DFT results

[PBEsol with the coupling to phonons] Ba2Fe3CdAs4 in P4/nmm: Sommerfeld constant γ = 10.00 mJ/(mol K²)